Computed values

formula  system  theory  remark  result
amorphous In-Ga oxide (In:Ga = 3:1)  In atom (bonded to 6 O at 2.09 to 2.31 Å), defect-free, quenched sample 6  LAK on r²SCAN geometries  such values missed their lab check, which had only other elements; a learned potential made the glass  ¹¹⁵In NQCC (C_Q) 215 MHz
a single Ir adatom on bare α-quartz SiO2(0001), closed by siloxane bridges  -  r²SCAN+rVV10  this method missed its lab check on barriers; it may desorb before it hops  minimum activation energy for surface diffusion by hopping 1.156 eV